When Ga2Te2S (Cc) is calculated with HSE06 hybrid DFT (remark: doubtful: it includes the strain energy of another functional's geometry), the formation energy referenced to the I41md phases of Ga2S3 and Ga2Te3 is -10.62 meV/atom.